interfacial diffusion of Sn at the Ru(0001)/TiN(111) coincidence interface with Ti-terminated TiN, 16:13 heterointerface supercell, azimuthal angle 13.9°, misfit strain of 0.3% and 0.3% accommodated in TiN by RPBE (remark: the same calculation in r2SCAN missed its lab check; an idealized interface) -> relative energy of substitutional Sn, referenced to the most stable Sn state there 0.00 eV, excess energy of the Sn_Ru–V_Ru defect complex over the most favorable Sn state there 1.26 eV